Calculated properties

compound	symmetry	method	remark	ΔE_mix vs. I4/mcm SrTiO3 and I4/mcm BaTiO3 [meV per atom]
cubic Ti2SrBaO6	Fm-3m, cubic	GGA-PBE	doubtful: the cell and its end members may not have kept one structure	7.656